{"compound": "Ac₇Rh₅ (041)", "space_group": "Cmcm", "method": "r2SCAN", "work function [eV]": 2.46}
{"compound": "Ni₄In (121)", "space_group": "I4/m", "method": "r2SCAN", "work function [eV]": 4.72}
{"compound": "Li₃DyPd₈Sn₄ (114)", "space_group": "P4/mmm", "method": "r2SCAN", "work function [eV]": 3.94}
{"compound": "Zr4PdSi", "space_group": "P4/mcc", "system": "(001) surface", "method": "r2SCAN", "work function [eV]": 4.06}
{"compound": "Mn₆Co₅Ge (100)", "space_group": "Cmmm", "method": "r2SCAN", "work function [eV]": 4.39}
{"compound": "Rh₂CuZn₃ (100)", "space_group": "Cmmm", "method": "r2SCAN+rVV10", "work function [eV]": 4.68}
{"compound": "Mg₃Au₆In (102̄)", "space_group": "P2₁/m", "method": "r2SCAN", "work function [eV]": 4.46}
{"compound": "NbAl (100)", "space_group": "Cmmm", "method": "r2SCAN", "work function [eV]": 4.05}
{"compound": "Sc₃SbN₂ (101̄0)", "space_group": "P6₃/mmc", "method": "r2SCAN+rVV10", "work function [eV]": 3.19}
{"compound": "MnPt₅ (151)", "space_group": "Cmmm", "method": "r2SCAN", "work function [eV]": 5.22}
{"compound": "CaY₂Te₃ (101̄2)", "space_group": "P3̄m1", "method": "r2SCAN+rVV10", "work function [eV]": 2.80}
{"compound": "LiRhAl₂ (110)", "space_group": "Fm3̄m", "method": "r2SCAN", "work function [eV]": 4.22}
{"compound": "Ti₅Si₃ (0001)", "space_group": "P6₃/mcm", "system": "alternative slab cut", "method": "r2SCAN", "work function [eV]": 3.18, "observed": "Ti5Si3 (P63/mcm): work function = 3.71 eV"}
{"compound": "TiS", "space_group": "P-6m2", "system": "(11-22) surface", "method": "r2SCAN", "work function [eV]": 3.07}
{"compound": "FePt₈ (110)", "space_group": "I4/mmm", "method": "r2SCAN", "work function [eV]": 5.50}
{"compound": "BaPdZn (101̄2)", "space_group": "P6₃/mmc", "method": "r2SCAN", "work function [eV]": 2.72}